DFT results

With r²SCAN, we obtain for Ti4AlGa in Cmmm (on the lattice of V4AlGa) a reflectance at 589 nm of 52.08 %, a refractive index at 589 nm of 3.457, an extinction coefficient at 589 nm of 2.999, a refractive index at 193 nm of 1.355 and an extinction coefficient at 193 nm of 1.918. With r²SCAN, we obtain for orthorhombic LiMnSbO in Pmma, orthorhombic a reflectance at 589 nm of 45.44 %, a refractive index at 589 nm of 2.552, an extinction coefficient at 589 nm of 2.469, a refractive index at 193 nm of 1.539 and an extinction coefficient at 193 nm of 1.397. Calculations on monoclinic Zn₃Hg₅Se₄Te₄ in Cm, monoclinic with r²SCAN yield a reflectance at 589 nm of 31.07 %, a refractive index at 589 nm of 3.389, an extinction coefficient at 589 nm of 0.633, a refractive index at 193 nm of 1.734 and an extinction coefficient at 193 nm of 1.963. With GGA-PBEsol, we obtain for rhombohedral Hf₃In₂ intermetallic in R3̄m, rhombohedral (at 1 GPa) a reflectance at 589 nm of 51.12 %, a refractive index at 589 nm of 3.474, an extinction coefficient at 589 nm of 2.901, a refractive index at 193 nm of 1.309 and an extinction coefficient at 193 nm of 2.259. With HSE06, we obtain for tetragonal Rb₂TeO₂F₄ in I4/m, tetragonal (-0.75% uniaxial strain along [100]) a reflectance at 589 nm of 3.514 %, a refractive index at 589 nm of 1.461, an extinction coefficient at 589 nm of 0.000, a refractive index at 193 nm of 1.648 and an extinction coefficient at 193 nm of 0.091. Calculations on orthorhombic SrInSn₄ intermetallic in Immm, orthorhombic with LDA yield a reflectance at 589 nm of 73.36 %, a refractive index at 589 nm of 2.220, an extinction coefficient at 589 nm of 4.793, a refractive index at 193 nm of 0.456 and an extinction coefficient at 193 nm of 1.935. Calculations on Ca2Si3O8 in C2/m (-0.5% biaxial strain in the (001) plane) with HSE06+BSE yield a reflectance at 589 nm of 8.616 % and a refractive index at 589 nm of 1.831. Calculations on PtCo3Al4 in P4/mmm (+1.5% uniaxial strain along [110]) with r²SCAN yield a reflectance at 589 nm of 45.62 %, a refractive index at 589 nm of 2.550, an extinction coefficient at 589 nm of 2.481, a refractive index at 193 nm of 2.397 and an extinction coefficient at 193 nm of 2.190.